P21/c Sr2B2O5(001) on Fd-3m La2Hf2O7(110); r2SCAN+rVV10; work of separation: 1.15 J/m²; shortest distance across: 2.10 Å; interface dipole: -0.41 eV
cubic TiCoSb(110) on cubic BAs(110); r2SCAN+rVV10; work of separation: 1.90 J/m²; shortest distance across: 2.11 Å; interface dipole: -1.08 eV
amorphous In0.9P0.1O1.6 on Si; dielectric-dependent PBE0 (remark: a learned potential made the glass; this method failed its lab check); computed insulator gap: 2.995 eV
Al3Pd on amorphous HfO2; r2SCAN (remark: a learned potential made the glass; this method failed a lab check: effective work function on HfO₂); effective work function: 3.471 eV